- low-density a-InGaZnO4 model with ρ = 5.53 g·cm⁻³, O atom (bonded to 1 Ga and 2 Zn; 3.09 Å from the defect) at interstitial H (charge -1; as H on metal; nearest metals Ga at 1.7 Å, Zn at 1.8 Å, Zn at 2.1 Å, Zn at 3.3 Å and Ga at 3.7 Å): r²SCAN (remark: not checked against measurements; a learned potential made the glass; usually not the lowest form at this charge; includes a lasting rearrangement of the glass; without the cell's charged background, about 0.2 eV higher per unit of positive charge; with the core hole its sign may differ) initial-state O 1s core-level shift (CLS) from the mean O binding energy in the defect-free film -0.64 eV, initial-state contribution to the O 1s binding energy shift, referenced to the same atom with no defect present -0.08 eV